Crystal; Symmetry; Method; Result
ReYB₄; Pbam; r2SCAN; "colour parameter L* 72; redness (a*) -1; b* (CIELAB color) 2; chroma (C*_ab) 2"
PtSO4; C2/c; r2SCAN; "minimum S–O interatomic distance 1.48 angstrom; minimum Pt–O interatomic distance 2.02 angstrom"